[r2SCAN+D3(BJ)] SrCaNI (#186), substitutional tellurium on the iodine site, 1 in 8 (remark: doubtful: the moment doesn't fit the electron count, so bands are partly filled on this k-mesh): net μ_spin per cell = 0.778 μB, largest on-site spin moment = 0.292 μB
[r2SCAN+D4] CdZn7S6Se2 (#8), substitutional arsenic on the sulfur site (site 1 of 6), 1 in 12 (remark: doubtful): net μ_spin per cell = 0.333 μB, largest on-site spin moment = 0.109 μB
[DFT-r2SCAN] In5AlP5Sb (P3m1), Ge substituting for P (site 2 of 5), 1 in 15 (remark: doubtful: the moment doesn't fit the electron count, so bands are partly filled on this k-mesh): net μ_spin per cell = 0.556 μB, largest on-site spin moment = 0.048 μB
[DFT-PBEsol] cristobalite-type PNO (#24), substitutional silicon on the phosphorus site, 1 in 12: net μ_spin per cell = 1 μB, largest on-site spin moment = 0.214 μB
[MGGAC] ilmenite NiTiO3 (#148), substitutional rhenium on the titanium site, 1 in 8 (remark: not the ground state; doubtful: the run may have ended in a false, metastable or unconverged electronic or spin state): net μ_spin per cell = 15.01 μB
[DFT-r2SCAN] MgTiF6 (R-3), Bi substituting for Mg, 1 in 4: net μ_spin per cell = 1 μB, largest on-site spin moment = 0.269 μB
[CAM-B3LYP] AgCu2PSe4 (#121), substitutional cobalt on the copper site, 1 in 8: net μ_spin per cell = 2.006 μB, largest on-site spin moment = 1.885 μB
[DFT-PBEsol] tetragonal SrHfO3 (I4/mcm), Co substituting for Hf, 1 in 6: net μ_spin per cell = 1 μB, largest on-site spin moment = 0.730 μB
[DFT-HSE06] TlCr5S8 (C2/m), neutral Cr vacancy (site 2 of 3), 28-atom cell (remark: not the ground state; doubtful: a reported test of magnetic order or of stability may not show what is said of it): net μ_spin per cell = 24 μB, largest on-site spin moment = 2.966 μB
[DFT-PBEsol] NaScP2S6 (#43), substitutional germanium on the phosphorus site, 12.5% Ge: net μ_spin per cell = 1 μB, largest on-site spin moment = 0.079 μB
[DFT-PBEsol] Ca4Al6O13 (#217), substitutional molybdenum on the calcium site, 1 in 8: net μ_spin per cell = 4 μB, largest on-site spin moment = 1.997 μB
[DFT-PBEsol] monoclinic ZrO2 (#14), substitutional zinc on the zirconium site, 1 in 8: net μ_spin per cell = 2 μB, largest on-site spin moment = 0.430 μB
[DFT (LDA)] Rb2PdH6 (#225), neutral rubidium interstitial, 36-atom cell (remark: doubtful): net μ_spin per cell = 0.000 μB, largest on-site spin moment = 0.000 μB
[DFT-r2SCAN] FeCl4 (#65), neutral iron antisite on the chlorine site (1-fold site), 30-atom cell (remark: doubtful: the moment doesn't fit the electron count, so bands are partly filled on this k-mesh): net μ_spin per cell = 5.667 μB, largest on-site spin moment = 3.859 μB
[MS0] BaLaNO (#26), neutral nitrogen interstitial, 32-atom cell: net μ_spin per cell = 1 μB, largest on-site spin moment = 0.250 μB
[DFT-PBEsol] L21 FeCo2Ge, substitutional titanium on the germanium site, 1 in 8: net μ_spin per cell = 41.88 μB, largest on-site spin moment = 2.811 μB
[AM05] Al2TaNbO8 (#5), neutral aluminum vacancy (site 1 of 2), 24-atom cell: net μ_spin per cell = 2.969 μB, largest on-site spin moment = 0.643 μB
[DFT-HSE06] ordered BaSe0.25Te0.75 (#65), neutral barium vacancy (next to 2 Se and 4 Te), 32-atom cell (remark: doubtful): net μ_spin per cell = 2 μB
[DFT-PBEsol] NaFeO2 (#7), substitutional chlorine on the oxygen site (site 2 of 2), 1 in 16 (remark: doubtful): net μ_spin per cell = 0.081 μB, largest on-site spin moment = 3.291 μB
[DFT-PBEsol] Al7As2Sb5 (#8), neutral aluminum vacancy (site 2 of 7), 42-atom cell (remark: doubtful: the moment doesn't fit the electron count, so bands are partly filled on this k-mesh): net μ_spin per cell = 0.849 μB, largest on-site spin moment = 0.089 μB
[LC-ωPBE] CaMn2Bi2 (P-3m1), Ga substituting for Mn, 1 in 12: net μ_spin per cell = 6 μB, largest on-site spin moment = 4.668 μB
[DFT-PBEsol] Sc3Ga3Al2N8 (Cmm2), Cd substituting for Al (site 2 of 2), 1 in 4 (remark: doubtful): net μ_spin per cell = 0.057 μB, largest on-site spin moment = 0.014 μB
[DFT-r2SCAN] GeSe2 (#122), substitutional bismuth on the selenium site, 1 in 32: net μ_spin per cell = 1 μB, largest on-site spin moment = 0.352 μB
[DFT-HSE06] Mo6CoAg (Pm-3), neutral Co-on-Ag antisite, 32-atom cell (remark: doubtful): net μ_spin per cell = 13.51 μB
[WC] Mg7BiTe8 (#115), far pair (remark: doubtful: the moment doesn't fit the electron count, so bands are partly filled on this k-mesh): net μ_spin per cell = 1.768 μB, largest on-site spin moment = 0.487 μB
[DFT-r2SCAN] ordered Cd0.5Zn0.5S (#115), neutral cadmium vacancy, 32-atom cell (remark: doubtful: the moment doesn't fit the electron count, so bands are partly filled on this k-mesh): net μ_spin per cell = 0.574 μB, largest on-site spin moment = 0.078 μB
[DFT-r2SCAN] HgZn2SeTe2 (P3m1), Au substituting for Zn (site 2 of 4), 1 in 12 (remark: doubtful: the moment doesn't fit the electron count, so bands are partly filled on this k-mesh): net μ_spin per cell = 0.555 μB, largest on-site spin moment = 0.046 μB
[DFT-PBEsol] La2GeMoO8 (#82), neutral molybdenum vacancy, 48-atom cell: net μ_spin per cell = 6 μB, largest on-site spin moment = 0.851 μB
[DFT-r2SCAN] Cu2CdSiSe2Te2 (#5), substitutional antimony on the silicon site, 1 in 5 (remark: doubtful: the moment doesn't fit the electron count, so bands are partly filled on this k-mesh): net μ_spin per cell = 0.500 μB, largest on-site spin moment = 0.075 μB
[TM] wurtzite CdS (P63mc), Ti substituting for Cd, 25% Ti: net μ_spin per cell = 1.963 μB, largest on-site spin moment = 1.467 μB
[r2SCAN-L] B-Nb2O5, substitutional lithium on the niobium site, 1 in 8: net μ_spin per cell = 4 μB, largest on-site spin moment = 1.162 μB
[r2SCAN+rVV10] CaTa2O6 (#12), neutral tantalum vacancy, 36-atom cell: net μ_spin per cell = 1 μB, largest on-site spin moment = 0.470 μB